When TiTaSi2 (space group Immm) is calculated with HSE12+SOC, the calculated electronic band gap is 0.00 eV.